Simulation summary

## CaC4O4 (I41/amd), +1.6% uniaxial strain along [100]
r2SCAN results
energy relative to the unstrained structure: 0.977 meV/atom
axial stress under uniaxial loading (tensile positive): 1.667 GPa